Computed values

Q: What does detailed balance with unit sticking on r2SCAN+rVV10//rev-vdW-DF2 give for Al(N(CH3)2)3 adsorbed on Al-terminated γ-TiAl(110) (remark: the same calculation in rev-vdW-DF2 missed its lab check on binding energies; the slab's lower magnetic state isn't used)?
A: The log10 of the desorption rate constant in s⁻¹ (200 °C) is -10.4, the log10 of the desorption rate constant in s⁻¹ (300 °C) is -5.2 and the log10 of the desorption rate constant in s⁻¹ (400 °C) is -1.6.

Q: What does r2SCAN give for O trapped at a vacancy of Ti in TiSi [Pnma] (O next to 1 Si and 2 Ti) (remark: rough, from a coarse k-mesh)?
A: The relaxation volume is 1.5 Å³.

Q: What does ωB97M-V//ωB97X-D3(BJ) give for the unimolecular decomposition Zr(NCO)4⁻ → NCO + Zr(NCO)3⁻ in vacuum (remark: not checked against measurements; a ground state's spin is unsure)?
A: The dissociation energy at 0 K is 5.32 eV.

Task: estimate the r2SCAN+rVV10 result for the etch step (*NH)2(*O)SiF + HCl(g) → (*NH)(*O)SiClF···*NH2 (HCl adding across the Si-N back bond; NH in place of two of the site's O neighbours) on hydroxylated α-cristobalite SiO2(101) surface with a single-silanol density of 4.9 OH/nm² (1.63 nm² cell).
Answer: length of the new Si-Cl bond in the product 2.22 Å and length of the new N-H bond in the product 1.02 Å

Q: What does r2SCAN+rVV10 give for the reaction PhCOOH → C7H5O2* + H* (by C-H scission; PhCOOH = benzoic acid) on bare W(110) (1.13 nm² cell)?
A: The Bader charge of the reacting W atom at the transition state is 0.35 e, the Bader charge of the reacting C atom at the transition state is -0.47 e and the Bader charge of the reacting H atom at the transition state is -0.16 e.

Task: estimate the HSE06 result for extra H atom at an interstitial site near the amorphous Al2O3/amorphous InGaZn4O7 interface (3.9 Å into the amorphous InGaZn4O7 from interface 2, bonded to 1 O at charge +1, bonded to 1 In + 1 Zn at charge -1) (remark: one site in one model; shallow levels aren't counted; includes a wider rearrangement of the stack; its depth differs with its charge).
Answer: stable charge across the gap of amorphous InGaZn4O7 1 e

Q: What does r2SCAN+rVV10 give for w-Al0.250Ga0.750N with a 180° domain wall on (11-20) (the armchair inversion boundary, one random arrangement of 240 sites) (remark: not checked against measurements)?
A: The wall energy is 378 mJ/m² and the mean barrier for the wall to move one step, held flat is 340 mJ/m².

Task: estimate the harmonic transition-state theory on RPBE//rev-vdW-DF2 result for the reaction Ru(CH3C(CH)CHC(CH2)CH3)(dmpd)* → Ru(dmpd)* + CH3C(CH)CHC(CH2)CH3* on Ru(0001) (dmpd: 2,4-dimethylpentadienyl).
Answer: log10 of the forward rate constant in s⁻¹ (200 °C) 10.3, log10 of the forward rate constant in s⁻¹ (300 °C) 11.0, log10 of the forward rate constant in s⁻¹ (400 °C) 11.4 and log10 of the backward rate constant in s⁻¹ (300 °C, per site at unit coverages) 4.7

Q: What does HSE06-D3(BJ)//r2SCAN+rVV10 give for the reaction N-SiH3* + NH3 → N-SiH2(NH2)* + H2 (co-reactant's ligand exchange; following N-H* + SiH3(NiPr2) → N-SiH3* + HNiPr2; the grafted Si is bonded to one NH of the surface) on β-Si3N4(0001) surface with 6.0 NH2/nm² and 6.0 NH/nm² (1.50 nm² cell) (remark: r2SCAN+rVV10 missed its lab check on barriers)?
A: The activation barrier (from the adsorbed state) is 1.38 eV, the transition-state energy (relative to the separated reactants) is 1.12 eV and the reverse barrier (from the adsorbed products) is 1.62 eV.

Task: estimate the r2SCAN result for copper grain boundary diffusion in fcc gold at the Σ9 (221)[1-10] symmetric tilt GB (remark: this method missed its lab check; may depend on the cell's width).
Answer: activation energy in the easiest direction minus the bulk's -0.32 eV and activation energy in the easiest direction minus the bulk's, plus the segregation energy -0.32 eV

Task: estimate the PBE0-D3(BJ) result for the gas-phase reaction As(OiPr)3 → As(OiPr)2 + OiPr.
Answer: As-O distance to the leaving ligand in the reactant 1.791 Å, total Wiberg-Mayer bond order to the leaving ligand 0.78, relaxed force constant of the bond that breaks 321 N/m, Bader charge on the leaving ligand in the reactant -0.61 e and electronic dissociation energy to unrelaxed fragments 336 kJ/mol

Task: estimate the PBEsol on rescaled r2SCAN geometries result for O bound to the Ti vacancy in dititanium nitride [P42/mnm] (remark: not checked against measurements).
Answer: log10 of the vacancies per host atom needed to trap half of the O (100 °C) -6.1, log10 of the vacancies per host atom needed to trap half of the O (400 °C) -3.5 and log10 of the vacancies per host atom needed to trap half of the O (800 °C) -2.4

Task: estimate the BEEF-vdW on rescaled rev-vdW-DF2 geometries result for a single Ru-for-Si substitution 0.6 Å beneath the terminating Ni layer of δ-Ni2Si(100) (axes b < a < c) (remark: the same calculation in rev-vdW-DF2 missed its lab check on pure metals; reference state: metastable, as a structure with a displaced host atom lies lower).
Answer: segregation energy (from the like site 3.5 Å deep, negative if this site is favored) -0.37 eV

Task: estimate the r2SCAN-D4//ωB97X-D3(BJ) result for the gas-phase dissociative ionization e⁻ + W(CO)3(NH3) → W(CO)3⁺ + NH3 + 2 e⁻ (remark: not checked against measurements).
Answer: thermochemical threshold energy at 0 K 9.82 eV

Q: What does r2SCAN+rVV10 give for wurtzite AlN with Sc on 8.33% of the cation sites ((0001) film at -3% biaxial strain, one quasi-random Al44Sc4N48 cell, lowest unconstrained path found for polarization reversal in 48 formula units) (remark: not checked against measurements)?
A: The switching barrier is 91.0 meV per formula unit.

Q: What does scalar-relativistic MP2 give for the selenium–iodine neutral-atom pair in isolation (lowest electronic state found, relative to the separate atoms) (remark: not checked against measurements)?
A: The interaction energy (0.8 Å apart) is 543.2 eV, the interaction energy (0.9 Å apart) is 335.6 eV, the interaction energy (1 Å apart) is 214.8 eV, the interaction energy (1.1 Å apart) is 141.8 eV, the interaction energy (1.2 Å apart) is 95.23 eV and the interaction energy (1.3 Å apart) is 64.06 eV.

Q: What does transition-state theory on optB88-vdW//r2SCAN+rVV10 give for the reaction O-H* + Ru(tmm)(CO)3 → O-Ru(CO)3(tmm·H)* (Ru(tmm)(CO)3 = tricarbonyl(trimethylenemethane)ruthenium) at a full inhibitor layer of bis(dimethylamino)dimethylsilane (bound by SiMe2(NMe2)2 + H* → SiC4H12N* + C2H7N; 3.1 per nm²) on amorphous Ta2O5 with 4.7 OH per nm² (1.27 nm² cell, gas at 10 Pa) (remark: not checked against measurements; an upper limit; from a constrained structure, not a true saddle; one patch of a glass that a learned potential made; the slab has a lower form; the true top may be higher; with estimated vibrations)?
A: The log10 of the rate constant of the reaction from the adsorbed state in s⁻¹ (250 °C) is -11.0.

Q: What does PBEsol on r2SCAN+rVV10 geometries give for perovskite BaTiO3 with 1 Y for Ti and 1 Nb for Ti in 8 formula units (lowest arrangement found, stress-free, space group Cm, pseudocubic axes a ≤ b ≤ c) (remark: this method missed its lab check)?
A: The optical permittivity along a is 5.46, the optical permittivity along b is 5.46 and the optical permittivity along c is 5.25.

Q: What does PBE0-D3(BJ)//ωB97X-D3(BJ) give for gaseous Si(OSiH3) (name: (siloxo)silicon) (remark: not checked against measurements)?
A: The vertical ionization energy is 6.84 eV, the adiabatic ionization energy is 6.37 eV, the vertical electron affinity is 0.65 eV, the adiabatic electron affinity is 0.87 eV and the anion vertical detachment energy is 1.09 eV.

Q: What does r2SCAN+rVV10 give for the reaction Si-O + H2O → Si-OH + H-O of one molecule with one Si-O bond in amorphous silicon oxycarbide with 9% C and no H (modelled as Si42C10O64) (at one 1.63 Å bond picked as typical, with the attacked Si bonded to 4 O, and the leaving O to 2 Si at an angle of 134° to the bond) (remark: the glass is a bond-switching model)?
A: The zero-point correction to the energy of the molecule beside the bond before it reacts (relative to the free gas and the empty glass) is 0.12 eV.

Task: estimate the RPBE on r2SCAN+rVV10 geometries result for Ru adatom on free-standing graphene with a 21.8° tilt grain boundary of pentagon-heptagon pairs (remark: not checked against measurements).
Answer: barrier to pass through the sheet from where it lands 3.96 eV

Task: estimate the harmonic transition-state theory on optB88-vdW//rev-vdW-DF2 result for Al–Me-amd bond scission in Al(Me-amd)(CH3)* to Al(CH3)* + Me-amd* on the Al/Rh-terminated RhAl(110) slab (Me-amd: N,N'-dimethylacetamidinate) (remark: the same calculation in rev-vdW-DF2 missed its lab check on barriers).
Answer: log10 of the forward rate constant in s⁻¹ (200 °C) 7.5, log10 of the forward rate constant in s⁻¹ (300 °C) 8.2, log10 of the forward rate constant in s⁻¹ (400 °C) 8.6 and log10 of the backward rate constant in s⁻¹ (300 °C, per site at unit coverages) 10.1

Q: What does r2SCAN + T-matrix and Boltzmann transport give for the As_Ge defect in rutile germanium(IV) oxide (charge +1, no free-carrier scattering, averaged over directions) (remark: this method missed its lab check on dopants that give free carriers; the defect's scattering is probably a little low; the change in the bonds probably reaches beyond the atoms calculated)?
A: The lattice thermal conductivity at 300 K (1e17 defects/cm³) is 53.5 W/(m K), the lattice thermal conductivity at 300 K (1e18 defects/cm³) is 53.5 W/(m K), the lattice thermal conductivity at 300 K (1e19 defects/cm³) is 53.3 W/(m K), the lattice thermal conductivity at 300 K (1e20 defects/cm³) is 51.5 W/(m K) and the lattice thermal conductivity at 300 K (1e21 defects/cm³) is 41.1 W/(m K).

Task: estimate the r2SCAN with HSE06 band edges result for the O_Si defect in B20 ruthenium monosilicide (in the growth that favours it most, with chemical potentials relative to the elements of -3.87 eV for O and -1.32 eV for Si) (remark: an unsure finite-size correction; not checked against measurements).
Answer: formation energy with Fermi level at valence band top (charge 0) 4.03 eV and formation energy with Fermi level in mid gap 4.03 eV